DFT results

According to CAM-B3LYP, Cd substituting for Li (site 2 of 2) in Li2CaPbCl6 [R3] (1 in 8) has a calculated electronic gap between occupied and empty levels of 3.747 eV, a total spin moment m_s of the cell of 1 μB and a max. atomic spin moment m_s of 0.248 μB.
According to DFT-PBEsol, neutral Te on the S site (TeS) in hexagonal GaInSTe [P-6m2, hexagonal] (32-atom supercell) has a calculated electronic gap between occupied and empty levels of 0.000 eV.
According to DFT (LDA), the neutral In self-interstitial (In_i) in rhombohedral CaCl6In2Pb [R3, rhombohedral] (30-atom supercell) has a calculated electronic gap between occupied and empty levels of 0.000 eV.
At the DFT-HSE06 level, I substituting for Te (ITe) in cubic HgTe [F-43m, cubic] (x_I = 25%) shows a calculated electronic gap between occupied and empty levels of 0.000 eV.
According to DFT-HSE06, Pd substituting for vanadium (Pd_V) (site 3 of 3) in monoclinic BaO8V3 [P21/m, monoclinic] (1 of 12 replaced) has a calculated electronic gap between occupied and empty levels of 1.441 eV, a total spin moment m_s of the cell of 3 μB and a max. atomic spin moment m_s of 0.762 μB.
At the rVV10 level, neutral interstitial H (H_i) in monoclinic Br4ORbV [C2, monoclinic] (28-atom supercell) shows a calculated electronic gap between occupied and empty levels of 0.040 eV.
According to DFT-r2SCAN, Mo substituting for Cr in CrAuSe4 [P2/m] (1 in 4) has a calculated electronic gap between occupied and empty levels of 0.074 eV.
At the PBEsol+D3(BJ) level, Ge substituting for P (GeP) (site 3 of 4) in monoclinic AsIn4P2Sb [Cm, monoclinic] (1 of 8 replaced) shows a calculated electronic gap between occupied and empty levels of 0.000 eV.
According to DFT-HSE06, a neutral Fe vacancy defect (VFe) in orthorhombic CaFeOSe [Pnma, orthorhombic] (32-atom supercell) has a calculated electronic gap between occupied and empty levels of 1.922 eV, a total spin moment m_s of the cell of 4 μB and a max. atomic spin moment m_s of 3.924 μB.
At the r²SCAN+D3(BJ)-ATM level, a neutral Pd vacancy defect (VPd) in orthorhombic CuMgO4Pd [Imma, orthorhombic] (28-atom supercell) shows a calculated electronic gap between occupied and empty levels of 0.000 eV.
According to r²SCAN+rVV10, Sn substituting for Si in CuSiO3 [Pmma] (25% Sn) (remark: not the ground state) has a calculated electronic gap between occupied and empty levels of 1.146 eV.
According to r²SCAN+rVV10+SOC, a neutral Pb-on-Te antisite in PbTe2 [Pa-3] (24-atom cell) has a calculated electronic gap between occupied and empty levels of 0.000 eV.